Simulation summary

| formula | symmetry | case | method | remark | result |
|---|---|---|---|---|---|
| diamond cubic silicon | Fd-3m | interstitial hydrogen atom adjacent to a silver substitutional, charge 0, spin 1, about C3v symmetry, nucleus: Si with 1 H at 1.49 Å and 3 Si at 2.33 Å, 4.29 Å from the atom with the most spin | PBEsol on HSE06 geometries | not fully relaxed | net spin on the atom (in its Voronoi cell) 0.010 electrons |
| 4H-silicon carbide | - | gold-on-silicon substitution, 4H polytype, charge -2, spin 1/2, on the hexagonal site of Si, about Cs symmetry, nucleus: C with 3 Si at 1.81 to 1.84 Å and 1 Au at 2.14 Å, 2.14 Å from the atom with the most spin, mean of 2 alike | r2SCAN on HSE06 geometries | - | net spin on the atom (in its Voronoi cell) 0.230 electrons |
| zinc-blende gallium(III) phosphide | - | phosphorus vacancy adjacent to a cadmium-on-gallium substitution, charge +1, spin 1/2, about Cs symmetry, nucleus: Ga with 3 P at 2.31 to 2.32 Å, 4.3 Å from the atom with the most spin | HSE | this charge is never the stable one | net spin on the atom (in its Voronoi cell) 0.149 electrons; net s spin on the atom (in its PAW sphere) 0.003 electrons; net p spin on the atom (in its PAW sphere) 0.059 electrons; net d spin on the atom (in its PAW sphere) 0.002 electrons |
| zinc-blende gallium(III) arsenide | F-43m | gallium vacancy adjacent to a tin-on-gallium substitution, charge -1, spin 1/2, about C1 symmetry, nucleus: Ga with 4 As at 2.45 to 2.48 Å, 2.45 Å from the atom with the most spin | r2SCAN on HSE06 geometries | probably depends on the cell's size; sensitive to the k-mesh | net spin on the atom (in its Voronoi cell) 0.009 electrons |
| rutile stannic oxide | - | rhodium-on-tin substitution, charge 0, spin 1/2, about D2h symmetry, nucleus: Sn with 6 O at 2.06 to 2.07 Å, 3.18 Å from the atom with the most spin, mean of 2 alike | HSE | - | net spin on the atom (in its Voronoi cell) -0.001 electrons; net s spin on the atom (in its PAW sphere) -0.001 electrons; net p spin on the atom (in its PAW sphere) -0.001 electrons |
| baddeleyite-type hafnium dioxide | - | tin-on-hafnium substitution adjacent to a lutetium-on-hafnium substitution, charge 0, spin 1/2, about C1 symmetry, nucleus: Sn with 6 O at 2.00 to 2.13 Å, part of the defect, 2.68 Å from the atom with the most spin | DD-PBE0 on HSE06 geometries | - | net spin on the atom (in its Voronoi cell) -0.007 electrons |
| hexagonal lanthanum(III) oxide | - | interstitial oxygen adjacent to a hafnium-on-lanthanum substitution, charge 0, spin 1/2, about Cs symmetry, nucleus: La with 7 O at 2.37 to 2.71 Å, 2.56 Å from the atom with the most spin, mean of 2 alike | DD-PBE0 on HSE06 geometries | this charge is never the stable one | net spin on the atom (in its Voronoi cell) -0.002 electrons |
| HfSiO4 | I41/amd | F on O's site next to Ti on Hf's site, charge 0, spin 1/2, about Cs symmetry, nucleus: Si with 4 O at 1.63 to 1.64 Å, 3.58 Å from the atom with the most spin | DD-PBE0 on HSE06 geometries | - | net spin on the atom (in its Voronoi cell) 0.001 electrons |
| sinoite (disilicon dinitride oxide) | - | bismuth-on-silicon substitution, charge 0, spin 1/2, about C1 symmetry, nucleus: Si with 1 O at 1.63 Å and 3 N at 1.72 to 1.73 Å, 1.63 Å from the atom with the most spin | r2SCAN on HSE06 geometries | - | net spin on the atom (in its Voronoi cell) -0.004 electrons |
| monoclinic zirconium oxide | P21/c | tantalum-on-zirconium substitution, charge 0, spin 1/2, about C1 symmetry, nucleus: O with 1 Ta at 2.12 Å and 3 Zr at 2.16 to 2.27 Å, 2.12 Å from the atom with the most spin | r2SCAN on HSE06 geometries | - | net spin on the atom (in its Voronoi cell) 0.031 electrons |
| α-gallium(III) nitride | - | manganese-on-gallium substitution adjacent to an indium-on-gallium substitution, charge +1, spin 3/2, about C1 symmetry, nucleus: Mn with 4 N at 1.86 to 1.93 Å, part of the defect and with the most spin | HSE | - | net spin on the atom (in its Voronoi cell) 3.093 electrons; net s spin on the atom (in its PAW sphere) 0.022 electrons; net p spin on the atom (in its PAW sphere) 0.028 electrons; net d spin on the atom (in its PAW sphere) 2.992 electrons |
| beta-Si3N4 | P63/m | C on N's site next to Si on N's site, charge +1, spin 1/2, on the N site with 3 Si at a mean 1.73 Å and the N site with 3 Si at a mean 1.73 Å, about C1 symmetry, nucleus: Si with 1 C at 1.88 Å and 3 Si at 2.21 to 2.32 Å, part of the defect and with the most spin | DD-PBE0 on HSE06 geometries | this charge is never the stable one | net spin on the atom (in its Voronoi cell) 0.321 electrons |